Computed values

compound  system  theory  remark  quadrupole coupling constant C_Q of ¹¹⁵In [MHz]
amorphous In-Ga mixed oxide with a molar In-to-Ga ratio of 2:1  In atom (bonded to 6 O; 3.34 Å from the defect) at interstitial H (charge -1; as H on metal; nearest metals In at 1.8 Å, In at 1.8 Å, Ga at 3.0 Å, Ga at 3.1 Å and In at 3.3 Å)  HSE06 on r2SCAN geometries  such values missed their lab check, which had only other elements; a learned potential made the glass; usually not the lowest form at this charge  -132